{"compound": "C dangling bond (backed by three Si, a C adatom over a second-layer C) with added OH near the interface of SiO2 on the polar faces of 4H-SiC", "system": "a-SiO2, 0.4 Å from interface 1 with the Si-terminated (0001) face of 4H-SiC", "method": "TASK", "remark": "one site in one model; a metastable level in HSE06; a lower structure may be missing; the defect moves or rebonds away from this site; its depth differs with its charge; the same calculation in HSE06 missed its lab check", "transition level above valence band of 4H-SiC (+2/+1) [eV]": 0.55, "transition level above valence band of 4H-SiC (+1/0) [eV]": 0.13}